Simulation summary

1. CrBr3, two-dimensional crystal, +1.5% biaxial strain in its plane: DFT (PBE) ionization potential (IP) 6.3 eV
2. GeBi2Te4, two-dimensional crystal: DFT-LDA (remark: doubtful) ionization potential (IP) 5.5 eV
3. CdCl2, two-dimensional crystal, -0.8% biaxial strain in its plane: LAK ionization potential (IP) 8.6 eV
4. Sn3GeSSe7, two-dimensional crystal: DFT (PBEsol) (remark: doubtful) ionization potential (IP) 5.9 eV
5. MoSSe, two-dimensional crystal: MS2 (remark: doubtful) ionization potential (IP) 6.2 eV
6. GeSb2Te4, two-dimensional crystal, +4% uniaxial strain along a shortest lattice vector, other dimensions held: hybrid DFT (HSE06) (remark: doubtful: the step to a band edge, which was taken from another method's bands, may not hold here) ionization potential (IP) 4.9 eV
7. SnSeTe, two-dimensional crystal, +3.6% biaxial strain in its plane: DFT (r2SCAN) (remark: doubtful) ionization potential (IP) 5.8 eV
8. SnSSe, sheet: hybrid DFT (HSE06) ionization potential (IP) 6.7 eV